DFT results

Formula & System & Functional & Remark & Centroid of the Ta d resonance in the conduction band with respect to the VBM [eV] & Lower edge of the Ta d level in the conduction band relative to the VBM [eV] & High-energy edge of the tantalum d level in the conduction band, measured from the top of the valence band [eV] & Filling fraction of the Ta d band within the conduction band [%] & Proportion of the tantalum d level in the conduction band residing on tantalum [%] \\
\hline
Ta-doped InGaZnO4 (R3m, 4% of In sites, 4.9×10²⁰ cm⁻³) & crystal with Ga and Zn in separate layers, periodic array of neutral dopants, at the undoped r2SCAN lattice, no spin-orbit coupling & LAK on r2SCAN geometries & not checked against measurements & 3.64 & 3.44 & 3.78 & 0.0 & 57 \\